Simulation summary

When N substituting for O (site 5 of 7) in Cd2Zn5O7 (space group R3m) (14.3% N) is calculated with LDA (remark: doubtful), the total spin moment per cell is 0.335 μB and the highest spin magnetic moment among all atomic sites is 0.172 μB. We ran PW91 on Ca substituting for Na in NaLi2H3 (space group P-3m1) (1 in 9) (remark: doubtful: a missing or small moment may come from starting with too little spin, or none) and found that its total spin moment per cell is 0.000 μB and its highest spin magnetic moment among all atomic sites is 0.000 μB.